{"formula": "Co2Cu", "sg": "I4/mcm", "xc": "SCAN", "DOS near EF (about ±0.2 eV) [states/eV per atom]": 0.763, "spin polarization near the Fermi level [%]": -62.46, "largest local spin magnetic moment μ_spin [μB]": 1.927}
{"formula": "Pt2Al3", "sg": "P-3m1", "xc": "PBEsol+SOC", "DOS near EF (about ±0.2 eV) [states/eV per atom]": 0.180}
{"formula": "LiMgAgSn intermetallic", "sg": "F4̄3m, no. 216", "xc": "r²SCAN", "DOS near EF (about ±0.2 eV) [states/eV per atom]": 0.170, "average band velocity magnitude at EF [10⁵ m/s]": 8.950}
{"formula": "TiSi", "sg": "Cmmm", "case": "+1.6% uniaxial strain along [001]", "xc": "LDA (VWN)", "DOS near EF (about ±0.2 eV) [states/eV per atom]": 0.562}